Computed values

Task: estimate the GGA-PBEsol result for the bismuth tungsten oxide Bi2WO6 in Aea2 ((100) in-plane biaxial strain of +1%) (remark: doubtful).
Answer: electron effective mass 1.88 m_0

Q: What does r²SCAN give for CsHgN3O6 in R3 (remark: doubtful: two programs disagree under PBEsol)?
A: The electron effective mass is 0.45 m_0.

Q: What does r2SCAN+D4 give for CS2 in P42/mnm (remark: doubtful)?
A: The electron effective mass is 1.51 m_0.

Task: estimate the GGA-PBEsol result for kyanite (Al2SiO5).
Answer: electron effective mass 0.40 m_0

Q: What does r2SCAN+D4 give for demicheleite-(Br) (BiSBr)?
A: The electron effective mass is 0.43 m_0.

Task: estimate the r2SCAN+D3(BJ) result for C4H5N3O2 in P1 (+3% uniaxial strain along [100]) (remark: doubtful).
Answer: electron effective mass 2.58 m_0

Q: What does r2SCAN+D4 give for thiourea (CH4N2S) in Pnma (at a pressure of 2 GPa)?
A: The electron effective mass is 1.34 m_0.

Q: What does mBEEF give for B4NP2As in P3m1?
A: The electron effective mass is 0.28 m_0.

Task: estimate the DFT-LDA result for the lead zinc selenide PbZn5Se6 in P3m1.
Answer: electron effective mass 0.81 m_0

Task: estimate the HSE result for the lithium oxide Li2O in Pnma (at a pressure of 4 GPa) (remark: doubtful: two programs disagree under PBEsol).
Answer: electron effective mass 0.82 m_0

Task: estimate the r²SCAN result for SrCuSeF in P4/nmm.
Answer: electron effective mass 0.28 m_0

Q: What does DFT-LDA give for C22H10Cl4N2 in P-1 (at 6 GPa)?
A: The electron effective mass is 1.06 m_0.

Task: estimate the mBJ result for Zn3CrO6 in R3.
Answer: electron effective mass 1.10 m_0

Q: What does rev-vdW-DF2 give for HgO in P3221 (+1% uniaxial strain along [11-20]) (remark: doubtful: the k-points may have missed a band edge, or a crossing of bands)?
A: The electron effective mass is 1.84 m_0.

Task: estimate the GLLB-SC result for B3 MgSe.
Answer: electron effective mass 0.24 m_0

Q: What does GGA-PBEsol give for BeGeN2 in I-42d (remark: doubtful)?
A: The electron effective mass is 0.37 m_0.

Q: What does r2SCAN+D4 give for Cu2InAlO4 in P2/m (-0.5% biaxial strain in the (100) plane)?
A: The electron effective mass is 0.57 m_0.

Task: estimate the PBEsol+D3(BJ) result for Cu2CdSiS3Te in Cm.
Answer: electron effective mass 0.17 m_0

Q: What does TASK give for Se in C2221 (uniaxially strained by -3% along [010], zero transverse strain)?
A: The electron effective mass is 0.65 m_0.

Task: estimate the GGA-PBEsol result for NaCu3ZrSe2S2 in Cmm2.
Answer: electron effective mass 0.29 m_0

Q: What does HSE give for KCN in R3m (remark: doubtful)?
A: The electron effective mass is 0.83 m_0.

Task: estimate the GGA-PBEsol result for B-Ta2O5 in C2/c.
Answer: electron effective mass 1.79 m_0

Task: estimate the vdW-DF-C09 result for Cs4Sn2Cl4IBr3 in Amm2.
Answer: electron effective mass 0.27 m_0

Q: What does DFT-LDA give for Sn2SeO5 in P-421c?
A: The electron effective mass is 1.47 m_0.

Q: What does r²SCAN give for Ba4Al6O12Te in I-43m?
A: The electron effective mass is 0.38 m_0.

Task: estimate the r²SCAN result for Cs3H2F in Cmcm.
Answer: electron effective mass 0.65 m_0

Task: estimate the mTASK result for NaGeSb in P63mc.
Answer: electron effective mass 0.26 m_0

Task: estimate the r2SCAN+D3(BJ) result for C16H6S6 in C2/c (at a pressure of 2 GPa) (remark: doubtful).
Answer: electron effective mass 2.31 m_0

Q: What does mTASK give for the magnesium manganese selenide MgMnSe2 in P-4m2 ((001)-plane biaxial strain: +2%, cell clamped out of plane) (remark: doubtful: the cells may be in different spin or electronic states, so their differences needn't come from the stated change)?
A: The electron effective mass is 0.22 m_0.

Q: What does rVV10 give for C10H4N4S4 in P21/c?
A: The electron effective mass is 3.44 m_0.

Task: estimate the HSE06+D3 result for CBr3F3Ge in C2/m (at a pressure of 2 GPa).
Answer: electron effective mass 1.39 m_0

Q: What does rMS-RPBEl give for GaAl5SbAs5 in Pmm2?
A: The electron effective mass is 0.19 m_0.